First-principles data

Indium-site magnesium in HfInPd2 (P4/mmm, #123) (under +1.6% of biaxial strain in the (001) plane (on the ordered crystal's own axes), 1 in 8) was studied in rev-vdW-DF2, where its density of states within about 0.4 eV of the Fermi level equals 0.552 states/eV per atom.

Within OFR2, tin-site arsenic (site 2 of 8) in Ge3Si5Sn8 (Pm, #6) (1 in 16) is found to have a density of states within about 0.4 eV of the Fermi level of 0.170 states/eV per atom.

Within r2SCAN, a neutral Ta vacancy (site 2 of 2) in Ta5NbRh2 (P-4m2) (32-atom cell) is found to have a density of states within about 0.4 eV of the Fermi level of 0.693 states/eV per atom.

Ir5V3 (Amm2, #38) was studied in PBEsol, where its density of states within about 0.4 eV of the Fermi level equals 0.844 states/eV per atom, its shear modulus (Hill average) equals 174.8 GPa, its Young's modulus (Hill average) equals 444.9 GPa, its Poisson's ratio (Hill average) equals 0.272, its longitudinal speed of sound in a polycrystal equals 5.719 km/s and its transverse speed of sound in a polycrystal equals 3.199 km/s.

Within r2SCAN, Hf2Se10V2Zr (C2/m, #12) is found to have a density of states within about 0.4 eV of the Fermi level of 0.388 states/eV per atom, a spin polarisation near the Fermi level of 64.18 % and a largest spin moment on one atom of 1.475 μB.

Within LDA, gold-site zinc in AuS2Sb2 (P-1, #2) (1 in 6) is found to have a density of states within about 0.4 eV of the Fermi level of 0.262 states/eV per atom.

Ti2Rh (I4/mmm) was studied in TM, where its density of states within about 0.4 eV of the Fermi level equals 0.613 states/eV per atom.

Within LDA, tin-site arsenic (next to 2 Ge and 2 Sn) in GeSi2Sn (Pmm2, #25) (1 in 8) is found to have a density of states within about 0.4 eV of the Fermi level of 0.158 states/eV per atom.

Carbon-site germanium (next to 2 Mo, 1 Ti and 3 Zr) in C4MoTiZr2 (P-1, #2) (1 in 16) was studied in LDA, where its density of states within about 0.4 eV of the Fermi level equals 0.330 states/eV per atom.

BaIn3Zn (I4mm, #107) was studied in LDA, where its density of states within about 0.4 eV of the Fermi level equals 0.364 states/eV per atom.

SrAu3Sn2 (C2/m) was studied in PBEsol, where its density of states within about 0.4 eV of the Fermi level equals 0.334 states/eV per atom, its shear modulus (Hill average) equals 18.80 GPa, its Young's modulus (Hill average) equals 52.03 GPa, its Poisson's ratio (Hill average) equals 0.384, its longitudinal speed of sound in a polycrystal equals 2.978 km/s and its transverse speed of sound in a polycrystal equals 1.292 km/s.

A neutral gallium vacancy defect in GaLa5Pd2 (Fmmm, #69) (32-atom cell) was studied in r2SCAN (remark: doubtful: the average over energy may be far from the value at the Fermi level itself, and can even change the other way), where its density of states within about 0.4 eV of the Fermi level equals 1.079 states/eV per atom.